Simulation summary

Compound	Symmetry	Case	Functional	Remark	Result
m-hafnium(IV) oxide	-	(Mg_Hf + N_O) complex, charge 0, at a 3-fold site of O, C1 symmetry, local vibrational mode: the only one, mainly a stretch of O-N	r²SCAN	its lab check passed, but had no case like this	isotope shift of the harmonic wavenumber (¹⁵N in place of ¹⁴N at the defect's N) -19.1 cm-1; isotope shift of the harmonic wavenumber (¹⁸O in place of ¹⁶O at an O 1.39 Å from the defect's N) -25.4 cm-1
β-Si3N4	P63/m	P on Si's site next to interstitial H, charge -2, C1 symmetry, local vibrational mode: the highest of 2, mainly a stretch of N-H	r²SCAN	-	isotope shift of the harmonic wavenumber (D in place of the defect's H) -893.3 cm-1; harmonic H/D wavenumber ratio (D in place of the defect's H) 1.368; isotope shift of the harmonic wavenumber (¹⁵N in place of ¹⁴N at an N 1.02 Å from the defect's H) -7.3 cm-1
diamond cubic elemental silicon	-	(C_Si + Cr_i) complex, charge 0, Cs symmetry, local vibrational mode: the highest of 2 found about its light atoms	r²SCAN	further local modes may be missing	isotope shift of the harmonic wavenumber (¹³C in place of ¹²C at the defect's C) -24.3 cm-1; isotope shift of the harmonic wavenumber (³⁰Si in place of ²⁸Si at a Si 1.92 Å from the defect's C) -2.2 cm-1
alpha-quartz silicon(IV) oxide	-	C_Si center, charge 0, C2 symmetry, local vibrational mode: the 4th highest of 6, in a phonon gap	r²SCAN	its lab check passed, but had no case like this	isotope shift of the harmonic wavenumber (¹³C in place of ¹²C at the defect's C) -14.2 cm-1
4H-carborundum	P6_3mc, no. 186	(P_C + C_i) complex, 4H polytype, charge -1, C1 symmetry, local vibrational mode: the highest of 2, an asymmetric C-C-Si stretch	r²SCAN	-	isotope shift of the harmonic wavenumber (¹³C in place of ¹²C at the defect's C) -34.6 cm-1; isotope shift of the harmonic wavenumber (¹³C in place of ¹²C at a C 1.47 Å from the defect's C) -13.3 cm-1